near-interface N_O plus F in an a-Al2O3/a-InGaZnO4 stack, depth in a-InGaZnO4 = 0.2 Å, relative to interface 1 by TASK (remark: one site in one model; a metastable level in HSE06; the glass itself may hold the carrier; the same calculation in HSE06 missed its lab check) → Et − Ev (-1/-2), a-InGaZnO4 1.57 eV
reaction Al(CH3CH(CH2)CH3)2(CH3)* → Al(CH3CH(CH2)CH3)2* + CH3* on Al-terminated γ-TiAl(110) by optB88-vdW//rev-vdW-DF2 (remark: the same calculation in rev-vdW-DF2 missed its lab check) → intrinsic activation energy of the surface step, from the adsorbed reactant 0.02 eV, transition-state energy referenced to the vapor-phase reactant -1.21 eV
gas-phase negative ion formation via e⁻ + CHFBr2 → CHBr2⁻ + F by PBE0-D3(BJ)//ωB97X-D3(BJ) (remark: not checked against measurements) → thermochemical reaction threshold ΔE(0 K) 2.94 eV
CHCHCCHC* dissociation into CHCCHC* and CH* on Ni(111) by optB88-vdW//rev-vdW-DF2 (remark: not checked against measurements) → reaction energy with each species adsorbed separately 0.24 eV
reaction Nb(N(CH3)2)* → Nb(CH3NCH2)* + H* on Si-terminated NbSi2(10-12) by rev-vdW-DF2 (remark: the barrier may be too low, as DFT didn't follow the whole path) → TS C···H distance (bond cleavage) 1.77 angstrom, magnitude of the TS imaginary frequency with the slab atoms held fixed 693 cm^-1, net Bader charge on the adsorbate in the activated complex 0.52 e, ZPE correction to the forward barrier -0.17 eV
low-density non-crystalline InGaZnO4 (mass density 5.53 g/cm³), O atom (neighbours Ga at 1.86 Å (which has 4 O), Zn at 1.96 Å (4 O), Zn at 2.00 Å (4 O), Zn at 2.24 Å (4 O); 2.81 Å from the defect) at interstitial H (charge -1; as H on metal; nearest metals Zn at 1.6 Å, Ga at 2.0 Å, Zn at 3.0 Å, Zn at 3.1 Å and In at 3.2 Å) by HSE06 ΔSCF on r2SCAN geometries (remark: not checked against measurements; a learned potential made the glass; usually not the lowest form at this charge; without the cell's charged background, about 0.2 eV higher per unit of positive charge) → O 1s BE shift vs. mean O BE of the defect-free film 0.16 eV
4H-SiC (P63mc), Ti on Si's site next to a vacancy of Si, 4H polytype, charge -3, spin 1/2, on the hexagonal site of Si and the quasi-cubic site of Si, about C1 symmetry, nucleus: Si with 4 C at 1.83 to 1.91 Å, 1.83 Å from the atom with the most spin, the lower in isotropic coupling's size of 2 such by HSE06 → local spin population from Voronoi analysis 0.010 electrons, s contribution to the site's PAW-sphere spin magnetisation -0.003 electrons, p-orbital spin population in the atom's PAW sphere -0.008 electrons, d-orbital spin population in the atom's PAW sphere 0.011 electrons
wurtzite GaN with In on 4.17% of the cation sites, stress-free, one quasi-random Ga46In2N48 cell, single domain by r2SCAN (remark: not checked against measurements) → elastic constant C11 353 GPa, elastic constant C12 131 GPa, elastic constant C13 95 GPa, elastic constant C33 389 GPa, elastic constant C44 95 GPa
N vacancy in a stack of amorphous Al2O3 sandwiched between TiN(001) electrodes, outermost electrode layer at interface 1, site coordinated by 1 Al + 5 Ti, 8.6×10¹³ cm⁻² by r2SCAN (remark: one site in one model; not checked against measurements) → E_f at the electrode's EF (N2 molecule reference) 3.74 eV
orthorhombic platinum silicide (Pnma), randomly distributed substitutional Si on Pt sites, mean over directions with stationary atoms, defect-to-lattice-site ratio 6.0:100, or 12% of the platinum positions by LDA + Kubo-Greenwood on PBEsol geometries (remark: not checked against measurements; the perfect host distorts too; part may come from the host's own distortion; many defects may have changed form on relaxing) → electrical resistivity in the T → 0 limit 156 μΩ-cm, specific residual resistivity of the defects ρ0/c 26 μΩ cm per % of sites
one In atom on a free-standing 1H-MoS2 sheet with an O impurity on one S site of the upper surface by HSE06+rVV10 on r2SCAN+rVV10 geometries (remark: the same calculation in r2SCAN+rVV10 missed its lab check) → binding strength at the deepest site, measured from the isolated atom (positive if bound) 1.94 eV, energy of the transition state for crossing the sheet, with the free atom as zero 4.24 eV, most favourable site energy, adatom on the perfect sheet taken as zero -0.45 eV, ΔETS for passing through the sheet (ref. adatom on pristine sheet) 5.73 eV
pseudomorphic Mg on bare cubic TaN(100) by r2SCAN+rVV10 → coherency strain relative to fcc (100) with the same volume per atom (tensile positive) -2.1 %
reaction of adsorbed cyclo[C(C(C)(CH3))CHCHC(CH2)CHCH] with adsorbed O to adsorbed cyclo[C(C(C)(CH3))CHCHC(CH)CHCH] and OH on Ru(10-11) by harmonic transition-state theory on optB88-vdW//rev-vdW-DF2 (remark: the same calculation in rev-vdW-DF2 missed its lab check on barriers) → log10 of the forward rate coefficient in s⁻¹ per surface site at 200 °C, for unit coverages of the reactants -0.7, log10 of the forward rate coefficient in s⁻¹ per surface site at 300 °C, for unit coverages of the reactants 1.7, log10 of the forward rate coefficient in s⁻¹ per surface site at 400 °C, for unit coverages of the reactants 3.4, log10(k_rev/s⁻¹) at 300 °C, per site at unit coverages 6.6
silicon-doped tetragonal ZrO2 (P42/nmc) at 6.25% cation substitution, dopants stacked in consecutive adjacent cation planes normal to the polar structure's c axis, no external stress, supercell composition Zr30Si2O64 by r2SCAN+rVV10 (remark: this method missed its lab check) → εr^S (static, mean) 39.6, ε_min^S (static, smallest principal value) 21.1, intermediate principal static dielectric constant (strain-clamped) 44.0, largest principal static relative permittivity ε^S 53.6
substrate-free Hf0.5Zr0.5O2 film with a thickness of 8 cation layers, cut parallel to the (101) plane of the polar Pca21 crystal, polar c axis, alternating Hf/Zr planes, Cl⁻ and H⁺ added to the positive and negative faces respectively, 1 of each per 37 Å² surface cell by LDA on r2SCAN+rVV10 geometries (remark: not checked against measurements; sensitive to the arrangement of H) → vacuum level on the side the polarization points toward minus that on the opposite side 1.21 eV
rs-Al0.83Sc0.17N with 12.5 cation% Gd, zero external stress, random alloy modelled by one Al34Sc8Gd6N48 SQS by PBEsol (remark: the same calculation in r2SCAN+rVV10 missed its lab check) → energy referenced to the wurtzite polymorph 178.7 meV per formula unit
SiH2(NEt2)2 adsorbed on β-Si3N4(0001) with 6.0 OH and 6.0 NH per nm², intact molecule, surface coverage 0.67 nm^-2 by ωB97M-V//r2SCAN+rVV10 (remark: not checked against measurements; the surface is metastable, as it has a lower form) → binding energy to the surface (negative if bound) -0.91 eV
P21/c Hf0.5Zr0.5O2 with 3.12% of the cations replaced by Be, charge-balanced by O vacancies at 1.56% site concentration, epitaxial constraint: polar phase (001), biaxial strain -2%, orientation of lowest energy for this phase, 1 SQS, Zr16Hf15BeO63 by r2SCAN (remark: not checked against measurements) → calculated band gap Eg (counting any defect levels) 4.21 eV
the gas-phase dissociative electron attachment e⁻ + MoS3 → MoS2⁻ + S by ωB97M-V//ωB97X-D3(BJ) (remark: not checked against measurements; unsure, as CCSD(T) disagrees) → thermochemical reaction threshold ΔE(0 K) 1.32 eV
gas-phase electron-impact dissociative ionization CoS + e⁻ → Co⁺ + S + 2e⁻ by B2GP-PLYP-D3(BJ)//ωB97X-D3(BJ) (remark: not checked against measurements) → thermochemical reaction threshold ΔE(0 K) 10.50 eV
gas-phase reaction ScBr → Sc + Br by PBE0-D3(BJ) (remark: not checked against measurements; a ground state's spin is unsure) → bond-breaking enthalpy at 298 K 385.1 kJ/mol, molar reaction entropy Δ_rS_m at 298 K and 1 bar 103 J/(mol K)
clean (110) surface of molybdenum, reaction Hf(NMe2)4 → Hf(NMe2)3* + NMe2* (Hf(NMe2)4 = tetrakis(dimethylamido)hafnium) at a full inhibitor layer of acetic acid (bound by AcOH → C2H3O* + O* + ½ H2; 3.9 per nm²), cell footprint 1.54 nm², gas pressure set to 10 Pa by transition-state theory on r2SCAN+rVV10 (remark: not checked against measurements; an unconfirmed saddle; the product can fall back, so it assumes a further step that takes 1 s; with estimated vibrations) → log10 of the site-normalised net rate (s⁻¹) at 150 °C, parallel reactions not considered -2.1, log10 of the site-normalised net rate (s⁻¹) at 250 °C, parallel reactions not considered -3.1, log10 of the site-normalised net rate (s⁻¹) at 350 °C, parallel reactions not considered -5.3
CaF2-type nickel disilicide, Ni-site Ti by PBEsol (remark: not checked against measurements) → elastic dipole P, with Pij = P δij (positive for expansion of the host) 10.7 eV
the gas-phase dissociative electron attachment e⁻ + SeOF4 → SeOF3⁻ + F by B2GP-PLYP-D3(BJ)//ωB97X-D3(BJ) (remark: not checked against measurements) → thermochemical reaction threshold ΔE(0 K) -2.18 eV